Q: What does PBEsol give for orthorhombic ordered SrMnSn<sub>0.5</sub>Ge<sub>0.5</sub> (space group Imma) (remark: not the ground state)?
A: The Poisson's ratio (Voigt–Reuss–Hill average) is 0.256, the speed of sound (longitudinal, polycrystalline) is 3.666 km s⁻¹, the transverse sound velocity v<sub>t</sub> of the polycrystalline aggregate is 2.099 km s⁻¹ and the Debye temperature Θ<sub>D</sub> from the average sound velocity is 238.9 K.

Q: What does PBEsol give for LaRhGa (space group Amm2)?
A: The Poisson's ratio (Voigt–Reuss–Hill average) is 0.356, the speed of sound (longitudinal, polycrystalline) is 4.008 km s⁻¹, the transverse sound velocity v<sub>t</sub> of the polycrystalline aggregate is 1.897 km s⁻¹ and the Debye temperature Θ<sub>D</sub> from the average sound velocity is 227.4 K.

Task: estimate the PBEsol result for cubic KBaAs (space group F-43m).
Answer: Poisson's ratio (Voigt–Reuss–Hill average) 0.296, speed of sound (longitudinal, polycrystalline) 3.290 km s⁻¹, transverse sound velocity v<sub>t</sub> of the polycrystalline aggregate 1.771 km s⁻¹ and Debye temperature Θ<sub>D</sub> from the average sound velocity 174.7 K

Q: What does PET-OMat-S (machine-learned potential) give for Sc4Si3 (space group I-43d)?
A: The Poisson's ratio (Voigt–Reuss–Hill average) is 0.261, the speed of sound (longitudinal, polycrystalline) is 6.802 km s⁻¹, the transverse sound velocity v<sub>t</sub> of the polycrystalline aggregate is 3.870 km s⁻¹ and the Debye temperature Θ<sub>D</sub> from the average sound velocity is 475.1 K.

Task: estimate the PBEsol result for monoclinic TiTaIr<sub>2</sub> (space group Pm).
Answer: Poisson's ratio (Voigt–Reuss–Hill average) 0.370, speed of sound (longitudinal, polycrystalline) 4.538 km s⁻¹, transverse sound velocity v<sub>t</sub> of the polycrystalline aggregate 2.063 km s⁻¹ and Debye temperature Θ<sub>D</sub> from the average sound velocity 278.3 K

Task: estimate the LDA result for CsCl-type CsI (space group Pm-3m) (at 1 GPa).
Answer: Poisson's ratio (Voigt–Reuss–Hill average) 0.266, speed of sound (longitudinal, polycrystalline) 2.692 km s⁻¹, transverse sound velocity v<sub>t</sub> of the polycrystalline aggregate 1.521 km s⁻¹ and Debye temperature Θ<sub>D</sub> from the average sound velocity 146.4 K
As measured, CsI (CsCl structure, Pm-3m) at ambient pressure has a longitudinal speed of sound of 2.212 km/s (polycrystal, derived from elastic constants and density, VRH average). As measured, CsI (CsCl type, Pm-3m) at ambient pressure has a transverse speed of sound of 1.276 km/s (286 K, Hill average of single-crystal elastic constants, ultrasonic pulse) and a Debye temperature of 116.4 K (286 K, from elastic constants, Hill average of single-crystal elastic constants, ultrasonic pulse). As measured, CsI (cubic, Pm-3m) at ambient pressure has a Poisson's ratio of 0.27 (293 K, polycrystalline average calculated from single-crystal elastic data).

Task: estimate the LDA result for cubic Ti<sub>3</sub>Cu (space group Pm-3n).
Answer: Poisson's ratio (Voigt–Reuss–Hill average) 0.319, speed of sound (longitudinal, polycrystalline) 6.124 km s⁻¹, transverse sound velocity v<sub>t</sub> of the polycrystalline aggregate 3.159 km s⁻¹ and Debye temperature Θ<sub>D</sub> from the average sound velocity 432.4 K

Q: What does HSE06 give for cubic Ti<sub>6</sub>ZnSi (space group Pm-3)?
A: The Poisson's ratio (Voigt–Reuss–Hill average) is 0.264, the speed of sound (longitudinal, polycrystalline) is 6.737 km s⁻¹, the transverse sound velocity v<sub>t</sub> of the polycrystalline aggregate is 3.816 km s⁻¹ and the Debye temperature Θ<sub>D</sub> from the average sound velocity is 503.9 K.

Q: What does PBEsol give for cubic Ba<sub>2</sub>TaSnO<sub>6</sub> (space group Fm-3m)?
A: The Poisson's ratio (Voigt–Reuss–Hill average) is 0.300, the speed of sound (longitudinal, polycrystalline) is 5.499 km s⁻¹, the transverse sound velocity v<sub>t</sub> of the polycrystalline aggregate is 2.941 km s⁻¹ and the Debye temperature Θ<sub>D</sub> from the average sound velocity is 398.3 K.

Task: estimate the PBEsol result for cubic Ag<sub>7</sub>Al (space group Fm-3m).
Answer: Poisson's ratio (Voigt–Reuss–Hill average) 0.347, speed of sound (longitudinal, polycrystalline) 4.203 km s⁻¹, transverse sound velocity v<sub>t</sub> of the polycrystalline aggregate 2.036 km s⁻¹ and Debye temperature Θ<sub>D</sub> from the average sound velocity 267.7 K

Task: estimate the HSE06 result for NaIr2 (space group Fd-3m).
Answer: Poisson's ratio (Voigt–Reuss–Hill average) 0.349

Task: estimate the PBEsol result for Sr2TiAlO6 (space group Fm-3m, cubic).
Answer: Poisson's ratio (Voigt–Reuss–Hill average) 0.249, speed of sound (longitudinal, polycrystalline) 7.865 km s⁻¹, transverse sound velocity v<sub>t</sub> of the polycrystalline aggregate 4.550 km s⁻¹ and Debye temperature Θ<sub>D</sub> from the average sound velocity 669.0 K

Task: estimate the PBEsol result for cubic MgY<sub>3</sub>N (space group Pm-3m).
Answer: Poisson's ratio (Voigt–Reuss–Hill average) 0.230, speed of sound (longitudinal, polycrystalline) 5.668 km s⁻¹, transverse sound velocity v<sub>t</sub> of the polycrystalline aggregate 3.357 km s⁻¹ and Debye temperature Θ<sub>D</sub> from the average sound velocity 392.5 K

Q: What does PBEsol give for orthorhombic WNbSiN (space group Pmm2)?
A: The Poisson's ratio (Voigt–Reuss–Hill average) is 0.333, the speed of sound (longitudinal, polycrystalline) is 6.097 km s⁻¹, the transverse sound velocity v<sub>t</sub> of the polycrystalline aggregate is 3.049 km s⁻¹ and the Debye temperature Θ<sub>D</sub> from the average sound velocity is 432.7 K.

Task: estimate the PBEsol result for orthorhombic V<sub>2</sub>Pd (space group Fmmm).
Answer: Poisson's ratio (Voigt–Reuss–Hill average) 0.371, speed of sound (longitudinal, polycrystalline) 5.846 km s⁻¹, transverse sound velocity v<sub>t</sub> of the polycrystalline aggregate 2.645 km s⁻¹ and Debye temperature Θ<sub>D</sub> from the average sound velocity 373.1 K

Q: What does EAM (force field) give for cubic TaNiCo<sub>4</sub> (space group F-43m)?
A: The Poisson's ratio (Voigt–Reuss–Hill average) is 0.337, the speed of sound (longitudinal, polycrystalline) is 4.963 km s⁻¹, the transverse sound velocity v<sub>t</sub> of the polycrystalline aggregate is 2.463 km s⁻¹ and the Debye temperature Θ<sub>D</sub> from the average sound velocity is 357.2 K.